OSG network (SiCOH) of composition Si22C22O33H66 with as many CH3 groups as silicon atoms, reaction Si-O + NH3 → Si-NH2 + H-O of one molecule with one Si-O bond, initial state with the molecule beside one typical 1.63 Å bond, which joins the target Si (neighbors: 3 O, 1 C) to the leaving O (neighbors: 2 Si, bond angle 133°) by r2SCAN+rVV10 (remark: the glass is a bond-switching model) -> Bader charge on the attacked Si atom 3.15 e, QTAIM charge of the leaving O atom -1.64 e, net atomic charge of the molecule's N from Bader analysis -1.20 e, Bader charge of the transferred hydrogen 0.42 e
hydrogenated amorphous silicon nitride (a-SiN:H, 20 at.% H, Si44N62H26 supercell), reaction Si-N + CH3OH → Si-OCH3 + H-N of one molecule with one Si-N bond, at one 1.79 Å bond picked for a low transition state and for a low product, with the attacked Si bonded to 1 H and 3 N, and the leaving N to 1 H and 2 Si at angles of 109° and 136° to the bond, before the molecule comes by r2SCAN+rVV10 (remark: the glass is a bond-switching model) -> Bader charge on the attacked Si atom 3.00 e, QTAIM charge of the leaving N atom -1.95 e
a-SiCN:H with 39 at.% H (modeled as Si36N22C28H54), reaction Si-CH3 + HF → Si-F + CH4 of one molecule with one Si-CH3 bond, transition state for one representative 1.86 Å Si–C bond, attacked Si coordinated by 3 N and 1 C, leaving C by 3 H and 1 Si at 109°, 112° and 113° to that bond by r2SCAN+rVV10 (remark: the glass is a bond-switching model) -> Bader charge on the attacked Si atom 3.05 e, QTAIM charge of the leaving C atom -0.66 e, net atomic charge of the molecule's F from Bader analysis -0.80 e, Bader charge of the transferred hydrogen 0.49 e
a-SiOC (9 at.% C, H-free, Si42C10O64 supercell), reaction Si-O + HF → Si-F + H-O of one molecule with one Si-O bond, transition structure for scission of a representative 1.61 Å bond in a 122° Si–O–Si bridge, target Si bound to 4 O, departing O to 2 Si by r2SCAN+rVV10 (remark: the glass is a bond-switching model; the attacked bond doesn't fully break) -> Bader charge on the attacked Si atom 3.26 e, QTAIM charge of the leaving O atom -1.57 e, net atomic charge of the molecule's F from Bader analysis -0.80 e, Bader charge of the transferred hydrogen 0.70 e